First-principles data

Compound	System	Theory	Remark	Result
baddeleyite-type TiO2 with 6 Zr for Ti in 8 formula units	single SQS, relaxed to zero stress	r2SCAN+rVV10	not checked against measurements; these methods wrongly put other TiO2 phases below rutile; the baddeleyite-type cell's phonons weren't tested	total energy with respect to the rutile phase -134.6 meV per formula unit
formation of adsorbed Cp and SiI2 from adsorbed cyclo[CH(SiI2)CHCHCHCH] on silicon-terminated hexagonal MoSi2(10-11)	-	RPBE//rev-vdW-DF2	not checked against measurements; the surface itself rearranges	reaction energy with each species adsorbed separately -0.40 eV
gas-phase dissociation CdMe2 → CdMe + CH3	-	B2GP-PLYP-D3(BJ)//ωB97X-D3(BJ)	not checked against measurements	BDE at 0 K 2.60 eV
a-InGaZnO4 (low density, 5.53 g/cc)	O atom (bonded to 3 In and 1 Zn; 3.81 Å from the defect) at an O vacancy holding one H (charge -1; as H on metal; the missing O was bonded to 4 In; nearest metals In at 1.9 Å, In at 2.0 Å, In at 2.5 Å, In at 2.7 Å and Ga at 3.6 Å)	LAK on r2SCAN geometries	such values missed their lab check; a learned potential made the glass; metals trap two of the electrons, and in HSE06 such forms are almost never as stable as charge +1; includes a lasting rearrangement of the glass	¹⁷O C_Q 0.97 MHz